Within CHGNet 0.3.0 (machine-learned potential), Cu2Ir [P-3m1] is found to have a lowest optical phonon at the zone centre (negative if imaginary) of 72.15 cm⁻¹.
As measured, unstrained Al2O3 (phase not stated) has a density of 3.97 g/cm³ (298 K, fibers). aluminum(III) oxide (Al2O3) [R3m] (uniaxial strain ε = -1.5% along [11-20]) was studied in PBE, where its lattice constant a equals 3.043 Å, its lattice constant c equals 17.53 Å, its density equals 3.658 g/cm³, its mean distance to the nearest neighbour equals 1.875 Å, its shortest distance from O to its first shell of neighbours equals 1.746 Å and its longest distance from O to its first shell of neighbours equals 2.033 Å.
ordered MoS1.75Se0.25 [Cm] was studied in r²SCAN+rVV10 (remark: doubtful: it includes the strain energy of another functional's geometry), where its formation energy equals -1.01 eV per atom.
Experiment gives Ge (diamond, Fd-3m) a highest zone-centre phonon of 300.7 cm⁻¹ (single crystal, 298 K, Raman scattering). Within PET-OMAD-S (machine-learned potential), germanium (Ge) [P6_3/mmc] (remark: without LO-TO splitting) is found to have a highest zone-center phonon frequency of 104 cm⁻¹.
Within LDA (VWN), Ru2Co3Si10 [I4/mmm] is found to have a density of states within about 0.4 eV of the Fermi level of 0.423 states/eV per atom.
TiSiC2 [Pm] was studied in PBE, where its hole mass (harmonic mean over directions) equals 2.447 m_e.
ZnPbSe2 [R-3m] was studied in PBEsol, where its bulk modulus equals 66 GPa.
Within PBE, hcp elemental magnesium (ε_biax = -0.8% in the (11-20) plane) is found to have a density of states within about 0.2 eV of the Fermi level of 0.378 states/eV per atom.
Cd2SeTe [R3m] (+1.5% biaxial strain in the (0001) plane) was studied in PBEsol, where its lowest optical phonon at the zone centre (negative if imaginary) equals 30.94 cm⁻¹.
Within r2SCAN, ordered CrSe0.5Te0.5 [P4mm] (in the unit cell of Mn2SeTe) is found to have a net magnetic moment of 0.17 μB per atom.
Mo2O3S3 [C2/m] (at 5 GPa) was studied in PBEsol, where its density of states within about 0.2 eV of the Fermi level equals 0.323 states/eV per atom.
Within PBEsol, calcium iron arsenide (CaFe2As2) [I4/mmm] (in the unit cell of CaPd2As2) is found to have a resistivity times mean free path, ρλ (mean over directions) of 16.43 10⁻¹⁶ Ω m², a resistivity times mean free path, ρλ (in the basal plane) of 13.20 10⁻¹⁶ Ω m² and a resistivity times mean free path, ρλ (along c) of 32.14 10⁻¹⁶ Ω m².